{"compound": "TaGe2", "space_group": "P6222", "system": "dilute W solute", "method": "r2SCAN", "remark": "it replaces Ta", "enthalpy of solution at saturation [eV]": 0.55, "volume change ΔV [Å³ per solute atom]": -2.7}
{"compound": "NbP", "space_group": "I41md", "system": "dilute Si solute", "method": "r2SCAN", "remark": "it replaces P", "enthalpy of solution at saturation [eV]": 0.87, "volume change ΔV [Å³ per solute atom]": 2.2}
{"compound": "Hf3Te2", "space_group": "I4/mmm", "system": "Mn as a dilute alloying solute", "method": "r²SCAN+rVV10", "remark": "it replaces Hf", "enthalpy of solution at saturation [eV]": 0.96, "volume change ΔV [Å³ per solute atom]": -0.5, "impurity moment μ_imp [μB]": 4.0}
{"compound": "CaMnBi2", "space_group": "P4/nmm", "system": "As as a dilute alloying solute", "method": "r²SCAN+rVV10", "remark": "it replaces Bi", "enthalpy of solution at saturation [eV]": 0.35, "volume change ΔV [Å³ per solute atom]": -10.8}
{"compound": "Y2Ir2O7", "space_group": "Fd-3m", "system": "Al as a dilute alloying solute", "method": "r2SCAN", "remark": "it replaces Ir", "enthalpy of solution at saturation [eV]": 0.51, "volume change ΔV [Å³ per solute atom]": -4.6}
{"compound": "A15 Nb3Ge", "space_group": "Pm-3n", "system": "Ti as a dilute alloying solute", "method": "r2SCAN", "remark": "it replaces Ge", "enthalpy of solution at saturation [eV]": -0.47, "volume change ΔV [Å³ per solute atom]": 2.5}
{"compound": "hexagonal Mn3Ge", "space_group": "P63/mmc", "system": "dilute Mo solute", "method": "r2SCAN", "remark": "it replaces Mn", "enthalpy of solution at saturation [eV]": 0.16, "volume change ΔV [Å³ per solute atom]": 8.2, "impurity moment μ_imp [μB]": 0.3}
{"compound": "CaGa4", "space_group": "C2/m", "system": "Ge as a dilute alloying solute", "method": "r2SCAN", "remark": "it replaces Ga", "enthalpy of solution at saturation [eV]": 0.48, "volume change ΔV [Å³ per solute atom]": 3.0}
{"compound": "CrSi", "space_group": "P213", "system": "dilute Ni solute", "method": "r2SCAN", "remark": "it replaces Cr", "enthalpy of solution at saturation [eV]": 0.29, "volume change ΔV [Å³ per solute atom]": -2.9, "impurity moment μ_imp [μB]": -0.2}
{"compound": "hexagonal V2N", "system": "Sb as a dilute alloying solute", "method": "r2SCAN", "remark": "it replaces V", "enthalpy of solution at saturation [eV]": 4.55, "volume change ΔV [Å³ per solute atom]": 8.7}
{"compound": "WC-type NbN", "space_group": "P-6m2", "system": "dilute Au solute", "method": "r2SCAN", "remark": "it replaces Nb", "enthalpy of solution at saturation [eV]": 4.12, "volume change ΔV [Å³ per solute atom]": 3.2}
{"compound": "tetragonal Pt2Si", "system": "Co as a dilute alloying solute", "method": "r2SCAN", "remark": "it replaces Pt", "enthalpy of solution at saturation [eV]": 0.18, "volume change ΔV [Å³ per solute atom]": -4.6, "impurity moment μ_imp [μB]": 1.0}
{"compound": "La2Zn6Ge3", "space_group": "P-62m", "system": "dilute In solute", "method": "r2SCAN", "remark": "it replaces Ge", "enthalpy of solution at saturation [eV]": 0.47, "volume change ΔV [Å³ per solute atom]": 10.4}
{"compound": "YCu2", "space_group": "Imma", "system": "Mn as a dilute alloying solute", "method": "r2SCAN", "remark": "it replaces Cu", "enthalpy of solution at saturation [eV]": 0.49, "volume change ΔV [Å³ per solute atom]": 4.5, "impurity moment μ_imp [μB]": 3.8}
{"compound": "In3Te4", "space_group": "R-3m", "system": "dilute Nb solute", "method": "r²SCAN+rVV10", "remark": "it replaces In", "enthalpy of solution at saturation [eV]": 0.94, "volume change ΔV [Å³ per solute atom]": -4.4, "impurity moment μ_imp [μB]": 1.3}
{"compound": "1T-VSe2", "system": "Ga as a dilute alloying solute", "method": "r²SCAN+rVV10", "remark": "it replaces V", "enthalpy of solution at saturation [eV]": 1.19, "volume change ΔV [Å³ per solute atom]": 2.5}